densified vitreous SiO2, reaction Si-O + HCl → Si-Cl + H-O of one molecule with one Si-O bond, representative scissile bond of 1.63 Å, attacked Si center 4-fold coordinated by O, departing O 2-fold by Si with a bond angle of 124°; r2SCAN+rVV10 (remark: the glass is a bond-switching model; the attacked bond doesn't fully break); ZPE(TS) − ZPE(free gas) − ZPE(empty glass) 0.08 eV; ZPE-corrected minus uncorrected reaction energy (both measured from the free gas and the empty glass) 0.17 eV